Within DFT-r2SCAN, intermetallic Co3CuAl4 in #229 is found to have a shear modulus of 97 GPa and a Young's modulus of 241 GPa.
BaAu2GeS4 in #20 was studied in DFT-r2SCAN, where its shear modulus equals 14 GPa and its Young's modulus equals 36 GPa.
Within DFT-r2SCAN, intermetallic TiIr3 in #166 is found to have a shear modulus of 102 GPa and a Young's modulus of 276 GPa.
Within DFT-r2SCAN, BaIrO4 (barium iridium oxide) in #1 is found to have a shear modulus of 39 GPa and a Young's modulus of 102 GPa.
Within DFT-r2SCAN, MnTi3N3 (manganese titanium nitride) in #129 is found to have a shear modulus of 163 GPa and a Young's modulus of 394 GPa.
Ba3B12O2 in #139 was studied in DFT-r2SCAN, where its shear modulus equals 86 GPa and its Young's modulus equals 209 GPa.
Within DFT-r2SCAN, Ti4FeCo in F-43m is found to have a shear modulus of 51 GPa and a Young's modulus of 135 GPa.
luzonite Ga3AlAs4 in P-43m was studied in DFT-r2SCAN, where its shear modulus equals 47 GPa and its Young's modulus equals 116 GPa.